Calculated properties

At the PBEsol (partly with r2SCAN force constants) + T-matrix and Boltzmann transport level, a Mn dopant on a C site in 4H-SiC (space group P63mc) (polytype 4H, k site, charge state +2, 3 unpaired e⁻, off-site Mn_i-V_C-like configuration, carrier scattering excluded, N_def = 1E20/cm³) (remark: the same calculation in r2SCAN missed its lab check on dopants that give free carriers; leaves out scattering by the defect's spin or reorientation; from a small supercell, whose images affect the defect strongly) shows a mean phonon-defect scattering rate from the mass change alone (2 THz) of 0.21 ns⁻¹, a mean phonon-defect scattering rate from the mass change alone (3 THz) of 1.3 ns⁻¹, a mean phonon-defect scattering rate from the mass change alone (4 THz) of 5.5 ns⁻¹, a mean phonon-defect scattering rate from the mass change alone (6 THz) of 76 ns⁻¹, a mean phonon-defect scattering rate from the mass change alone (8 THz) of 92 ns⁻¹ and a mean phonon-defect scattering rate from the mass change alone (12 THz) of 46 ns⁻¹.